Simulation summary

At the HSE06 level, a substitutional W impurity at the Ga site in GaN (gallium nitride) (charge +2, spin 1/2, about Cs symmetry, nucleus: Ga with 4 N at 1.92 to 2.03 Å, 3.27 Å from the atom with the most spin, mean of 2 alike) (remark: the isotropic part lacks core polarization) shows a gallium-69 hyperfine parameter along the principal axis of weakest coupling of 36.5 MHz, a gallium-69 hyperfine parameter along the principal axis of second-strongest coupling of 37.2 MHz and a ⁶⁹Ga A-tensor eigenvalue of largest magnitude of 43.7 MHz.